First-principles data

## (0001)-oriented Hf<sub>5</sub>RbN<sub>6</sub> surface in P-3m1
DFT-r2SCAN results
vacuum work function: 2.52 eV

## (210)-oriented Ru<sub>2</sub>LaSrO<sub>6</sub> surface in Pmn2<sub>1</sub>
DFT-r2SCAN results
vacuum work function: 3.78 eV

## (101)-oriented Sn<sub>4</sub>RhSm<sub>4</sub> surface in Pnma
DFT-r2SCAN results
vacuum work function: 3.81 eV

## (001)-oriented Au<sub>7</sub>Hf<sub>2</sub>Y surface in P4/mmm
DFT-r2SCAN results
vacuum work function: 4.51 eV

## (100)-oriented Ti<sub>3</sub>Zr<sub>2</sub>N<sub>6</sub> surface in Cmmm
DFT-r2SCAN results
vacuum work function: 2.99 eV

## (221)-oriented A15 IrMo<sub>3</sub> surface
DFT-r2SCAN results
vacuum work function: 4.33 eV

## (130)-oriented ZnIrY surface in Cmcm
DFT-r2SCAN results
vacuum work function: 3.55 eV

## (11-20)-oriented W<sub>2</sub>Nb<sub>3</sub>Si<sub>3</sub>C surface in P6<sub>3</sub>/mcm
DFT-r2SCAN results
vacuum work function: 4.49 eV

## AcSi2 in P6/mmm, (21-30) surface
r²SCAN+rVV10 results
vacuum work function: 3.59 eV

## (21-30)-oriented GaSc<sub>2</sub>Te surface in P6<sub>3</sub>/mmc
DFT-r2SCAN results
vacuum work function: 3.67 eV

## (10-12)-oriented Zr<sub>4</sub>AlN<sub>3</sub> surface in P6<sub>3</sub>/mmc
DFT-r2SCAN results
vacuum work function: 3.05 eV

## BaIr2Al2 in P4/nmm, (001) surface
r²SCAN+rVV10 results
vacuum work function: 2.20 eV